First-principles data

## AgAlMg (#38), (211) slab
r²SCAN results
surface energy γ: 0.98 J m-2

## AgPb16Zr12Ti3O48 (P1), (1-10) surface
r²SCAN results
surface energy γ: 0.98 J m-2

## Ge3P4 (#215), (311) slab
r²SCAN results
remark: may be polar
surface energy γ: 0.73 J m-2

## CaIrO3 (#63), (130) slab
RPBE results
remark: on (130), next to Ir
DFT-RPBE N2 dissociation barrier relative to the adsorbed molecule: 3.05 eV
RPBE energy barrier for dissociative chemisorption of N2(g): 2.36 eV
RPBE dissociative adsorption energy of N2 (adjacent fragments): 2.07 eV
RPBE transition-state energy for N2 dissociation: 2.361 eV

## NaCl-type SbTh, He_i center
r²SCAN results
remark: in a cell of 16 atoms
single-atom helium binding energy in the host: -1.69 eV
excess volume of the cell with one added He atom over the pristine cell: 7.0 Å^3

## CoGe2O6Sr (#15)
HSE06 (on a learned potential's structures, which DFT didn't relax again where its forces were small, with any size correction from that potential's own relaxations, and in HSE06's lattice) results
copper interstitial migration energy along the most favorable pathway (HSE06): 0.305 eV

## CdCu2O4 (#88)
r²SCAN results
energy separation to the next conduction band at the CBM: 1.05 eV
smallest energy separation to the next band among states near the valence band maximum: 0.23 eV
hole effective mass in the lightest direction: 2.27 m_e
mh* along the heaviest direction: 4.93 m_e
energy separation between the VBM and the opposite-spin valence band edge: 0.00 eV
splitting between the top two valence bands at the VBM: 0.36 eV

## CdGa4Sb4S (Cm)
r²SCAN results
mean atomic volume: 28.1 Å³ per atom

## GaRhU (#189), (10-10) slab
r²SCAN results
surface energy γ: 1.46 J m-2

## S3SnSr (#62)
r²SCAN results
crystal density: 4.37 g cm⁻³
energy above the convex hull of competing phases: 4 meV per atom
cohesive energy of the solid: 4.08 eV per atom

## BaLi2Sb2 (#139)
r2SCAN+rVV10 results
crystal density: 4.90 g cm⁻³
cohesive energy of the solid: 3.16 eV per atom

## CaCd2Te3 (#9)
r2SCAN+rVV10 results
incompressibility: 36 GPa

## AlB2-type B2Be
r²SCAN results
magnetization M: 0.00 μ_B/atom

## CoMn2Pb3 (#65)
r²SCAN results
mean atomic volume: 22.0 Å³ per atom

## N3ScW (#161), F_i center
r²SCAN results
net cell magnetic moment change ΔM for one added F atom: 0.00 μ_B

## MgRh2Ta (#123), (102) slab
r²SCAN results
electron work function: 4.52 eV